## cyclic CH2CH2CH2CH2CH2CH2 adsorbed on the Rh(111) surface
rev-vdW-DF2 results
remark: this method missed its lab check on binding energies
Gibbs adsorption energy within the harmonic approximation at 200 °C and 10 Pa: 0.33 eV
Gibbs adsorption energy within the harmonic approximation at 300 °C and 10 Pa: 0.56 eV
Gibbs adsorption energy within the harmonic approximation at 400 °C and 10 Pa: 0.79 eV

## the reaction Ir(acac)(CO)2* → Ir(CH3C(O)CHC(CH2)O)(CO)2* + H* on Al/Ir-terminated IrAl(110), acac: acetylacetonate
rev-vdW-DF2 results
stretched C-H bond length in the TS geometry (bond breaking): 1.51 angstrom
modulus of the imaginary harmonic frequency of the transition structure on a rigid slab: 676 cm^-1
Q_ads^TS (Bader, net): -1.22 e
ZPVE correction to the forward barrier height: -0.20 eV

## dissociative ionization of gas-phase TeBr4 by electron impact to give TeBr3⁺ + Br + 2e⁻
r2SCAN-D4//ωB97X-D3(BJ) results
remark: not checked against measurements
thermochemical threshold at 0 K: 9.55 eV

## gas-phase reaction TaH3 → TaH2 + H
a collision-limit estimate on ωB97M-V//PBE0-D3(BJ) results
remark: not checked against measurements; spin-orbit coupling is treated only roughly
log10 of the upper limit to the high-pressure-limit rate constant (s⁻¹) at 200 °C: -18.2
log10 of the upper limit to the high-pressure-limit rate constant (s⁻¹) at 300 °C: -12.2
log10 of the upper limit to the high-pressure-limit rate constant (s⁻¹) at 400 °C: -8.0